Calculated properties

orthorhombic Y3Pd5Ga6 in #59
functional: r²SCAN
shortest Pd–Ga distance: 2.55 Å
shortest Y–Pd distance: 2.96 Å
shortest Y–Ga distance: 2.99 Å

orthorhombic Zr6C4P in #63
functional: r²SCAN
shortest Zr–C distance: 2.24 Å
shortest Zr–P distance: 2.60 Å

tetragonal Ti2Ni9Cu in #123
functional: r²SCAN
shortest Ni–Cu distance: 2.48 Å
Ni–Ni nearest-neighbor distance: 2.48 Å
shortest Ti–Ni distance: 2.49 Å

hexagonal LaZn5 in #191
functional: r²SCAN
Zn–Zn nearest-neighbor distance: 2.62 Å
shortest La–Zn distance: 3.13 Å

orthorhombic CsCdAlSb2 in #67
functional: r²SCAN+rVV10
shortest Cd–Sb distance: 2.68 Å
shortest Al–Sb distance: 2.73 Å
shortest Cs–Sb distance: 3.97 Å

tetragonal Ti4CrSi3 in #140
functional: r²SCAN
Cr–Cr nearest-neighbor distance: 2.44 Å
Si–Si nearest-neighbor distance: 2.44 Å
shortest Cr–Si distance: 2.47 Å
shortest Ti–Si distance: 2.59 Å

orthorhombic Sc4InSbO in #63
functional: r²SCAN
shortest Sc–O distance: 2.15 Å
shortest Sc–In distance: 2.96 Å
shortest Sc–Sb distance: 2.98 Å

C4H6O6 in P-1
functional: r²SCAN+rVV10
shortest H–O distance: 0.98 Å
shortest C–H distance: 1.09 Å
shortest C–O distance: 1.22 Å

SiOF2 in Pnna
functional: r²SCAN+rVV10
shortest Si–F distance: 1.57 Å
shortest Si–O distance: 1.61 Å

monoclinic La5YBi6 in #12
functional: r²SCAN+rVV10
shortest Y–Bi distance: 3.22 Å
shortest La–Bi distance: 3.29 Å

monoclinic Li3BiMg2O6 in #12
functional: r²SCAN
shortest Bi–O distance: 2.09 Å
shortest Mg–O distance: 2.10 Å
shortest Li–O distance: 2.14 Å

trigonal Cs3Li2NpBr9 in #164
functional: r²SCAN+rVV10
shortest Li–Br distance: 2.47 Å
shortest Np–Br distance: 2.75 Å
shortest Cs–Br distance: 3.70 Å

Mg3AuBi in P21/m
functional: r²SCAN
shortest Mg–Au distance: 2.59 Å
shortest Mg–Bi distance: 2.97 Å

monoclinic BaRh4Se8 in #12
functional: r²SCAN
shortest Rh–Se distance: 2.42 Å
shortest Ba–Se distance: 3.26 Å

orthorhombic Ti6TaRh5 in #71
functional: r²SCAN
shortest Ti–Rh distance: 2.64 Å
shortest Ti–Ta distance: 2.69 Å

trigonal Cs3Tl2AgBr9 in #164
functional: r²SCAN+rVV10
shortest Ag–Br distance: 2.74 Å
shortest Tl–Br distance: 2.79 Å
shortest Cs–Br distance: 3.93 Å

tetragonal LaNiSi in #109
functional: r²SCAN
shortest Ni–Si distance: 2.36 Å
shortest La–Ni distance: 3.06 Å

monoclinic Fe8Al2Si in #12
functional: r²SCAN
Fe–Fe nearest-neighbor distance: 2.40 Å
shortest Fe–Si distance: 2.46 Å
shortest Fe–Al distance: 2.50 Å

orthorhombic RhPd14Ga in #38
functional: r²SCAN
shortest Pd–Ga distance: 2.71 Å
shortest Rh–Pd distance: 2.71 Å
Pd–Pd nearest-neighbor distance: 2.73 Å

monoclinic FeCo6 in #12
functional: r²SCAN
Co–Co nearest-neighbor distance: 2.42 Å
shortest Fe–Co distance: 2.42 Å

trigonal YMgZn2Ga2 in #164
functional: r²SCAN
shortest Zn–Ga distance: 2.49 Å
shortest Mg–Zn distance: 2.92 Å
shortest Y–Ga distance: 3.05 Å

monoclinic Pt8Ga2Sn in #12
functional: r²SCAN
shortest Pt–Ga distance: 2.54 Å
shortest Pt–Sn distance: 2.65 Å

tetragonal Cs2YbMgBi2 in #115
functional: r²SCAN+rVV10
shortest Mg–Bi distance: 3.11 Å
shortest Yb–Bi distance: 3.11 Å
shortest Cs–Bi distance: 3.98 Å

monoclinic Ba3CuOs2O9 in #12
functional: r²SCAN
shortest Os–O distance: 1.90 Å
shortest Cu–O distance: 2.03 Å
shortest Ba–O distance: 2.75 Å

Cd3ZnCl8 in R-3m
functional: r²SCAN+rVV10
shortest Zn–Cl distance: 2.49 Å
shortest Cd–Cl distance: 2.61 Å

monoclinic Na2Pb3ThS6 in #12
functional: r²SCAN+rVV10
shortest Th–S distance: 2.78 Å
shortest Na–S distance: 2.90 Å
shortest Pb–S distance: 2.91 Å

Y2Ni3ZnGa4 in P-4m2
functional: r²SCAN
shortest Ni–Ga distance: 2.33 Å
shortest Zn–Ga distance: 2.47 Å
shortest Y–Ni distance: 3.08 Å

orthorhombic gadolinium metal in #67
functional: r²SCAN
Gd–Gd nearest-neighbor distance: 3.47 Å

hexagonal RhIr2Zn3Ga3 in #189
functional: r²SCAN
shortest Rh–Ga distance: 2.53 Å
shortest Ir–Ga distance: 2.55 Å
shortest Ir–Zn distance: 2.66 Å

tetragonal Ca2Sn2AsP in #99
functional: r²SCAN+rVV10
shortest Sn–P distance: 2.47 Å
shortest Sn–As distance: 2.55 Å
shortest Ca–P distance: 2.89 Å
shortest Ca–As distance: 2.94 Å

orthorhombic CaAgSi in #44
functional: r²SCAN
Si–Si nearest-neighbor distance: 2.54 Å
shortest Ag–Si distance: 2.63 Å
shortest Ca–Si distance: 3.04 Å
shortest Ca–Ag distance: 3.06 Å

monoclinic Na3BiCr2S6 in #12
functional: r²SCAN
shortest Cr–S distance: 2.47 Å
shortest Na–S distance: 2.72 Å
shortest Bi–S distance: 2.76 Å